When Hf3Zr3GaBi2 in P-62m (under biaxial strain of +4.5% in the (11-20) plane) is calculated with PBEsol, the volume is 22.9 Å³/atom. We ran rev-vdW-DF2 on BiS2 in C2/m (-1.6% uniaxial strain along [001]) and found that its hole mass (harmonic mean over directions) is 0.324 m_e, its energy relative to the unstrained cell is 0.991 meV/atom and its uniaxial stress, positive in tension is -0.766 GPa. When ScIrCo2 in P4/mmm is calculated with r2SCAN (remark: doubtful: a missing or small moment may come from starting with too little spin, or none), the density of states within about 0.2 eV of the Fermi level is 1.241 states/eV per atom and the mean Fermi velocity is 2.978 10⁵ m/s. When Sc3Cu2Cd in P4/mmm is calculated with PBEsol, the lowest optical phonon at the zone centre (negative if imaginary) is 86.59 cm⁻¹. We ran HSE12 on Ag8Fe in I4/mmm (remark: not the ground state) and found that its density of states within about 0.2 eV of the Fermi level is 0.268 states/eV per atom, its spin polarisation near the Fermi level is -9.05 % and its largest spin moment on one atom is 3.798 μB. We ran LDA on MgHgZnS3 in Imm2 and found that its volume is 21.9 Å³/atom. We ran TPSS on cuprous hydride in P63mc (under biaxial strain of -2.4% in the (0001) plane) and found that its hole mass (harmonic mean over directions) is 0.506 m_e. When silicon tetrahydride in I-43m is calculated with optPBE-vdW, the mean electron mass is 1.01 m_e.